r2SCAN+rVV10 with HSE06 band edges run on Fm-3m ThN(100) on Fm-3m BaS(100) (remark: this method failed a lab check: a barrier's change between two metals on one substrate) finished: electron barrier = 0.106 eV, hole barrier = 2.96 eV
r2SCAN+rVV10 with HSE06 band edges run on TaC(100) on top of CoF2(110) (remark: this method failed a lab check: a barrier's change between two metals on one substrate) finished: electron barrier = 2.21 eV, hole barrier = 2.75 eV
r2SCAN+rVV10 with HSE06 band edges run on Bi(0001) on top of lithium metasilicate-structured Li2SiO3(100) finished: electron barrier = 4.07 eV
r2SCAN+rVV10 with HSE06 band edges run on Fm-3m TbAs(100) on Pnma BaCu2Se2(100) (remark: this method failed a lab check: a barrier's change between two metals on one substrate; 4f levels left out) finished: electron barrier = 0.780 eV, hole barrier = 0.910 eV